DFT results

When V_O near the SiO₂/4H-SiC interface, polar (0001) and (000-1) faces (depth 3.4 Å in a-SiO₂ from interface 1, on Si-face 4H-SiC (0001), site with 2 Si bonds) is calculated with HISS (remark: one site in one model; shallow levels aren't counted), the thermodynamically stable charge state with E_F at the 4H-SiC valence band maximum is 2 e and the q at E_F = E_CBM (4H-SiC) is 0.00 e.